Computed values

With PBEsol, we obtain for Fe6GaTl (space group P4/mmm) (+1.5% biaxial strain in the (001) plane) an elastic strain energy of 2.313 meV per atom and a mean in-plane stress (negative in compression) of 1.963 GPa.